compound	case	method	remark	E_vac(P+ face) − E_vac(P− face) [eV]
unsupported (011) nanosheet comprising 8 cationic layers of orthorhombic Pca21-ZrO2	polarization along c, 2 F⁻ adsorbed on the positive surface and 2 O replaced by F on the negative surface per 38 Å² cell	PBEsol on r2SCAN+rVV10 geometries	not checked against measurements; it may have no barrier to the lower form; only metastable	0.27
a free-standing (001) film of 2 cation layers cut from polar orthorhombic (Pca21) HfO2	polar axis c, with 2 H2O taken up on each face and 1 × (H⁺ taken off on the positive face and H⁺ added on the negative face) per 26 Å² cell	r2SCAN+rVV10	not checked against measurements; sensitive to the arrangement of H	-0.15
a free-standing (101) film of 8 cation layers cut from polar orthorhombic (Pca21) Hf0.5Zr0.5O2	polar axis c, Hf and Zr in alternate planes, at -1.5% biaxial strain, with 1 × (OH⁻ added on the positive face and H⁺ added on the negative face) per 36 Å² cell	PBEsol on r2SCAN+rVV10 geometries	not checked against measurements; sensitive to the arrangement of H	0.01